BaSrGeO4 (space group P21/m), neutral interstitial barium, 28-atom cell, chemical potentials of the pure elements
functional: TM
remark: doubtful: it includes the strain energy of another functional's geometry
E_f: 0.8 eV

Y8PSe4S3 (space group R-3m), neutral interstitial selenium, 32-atom cell, chemical potentials of the pure elements
functional: DFT-PBEsol
E_f: 2.9 eV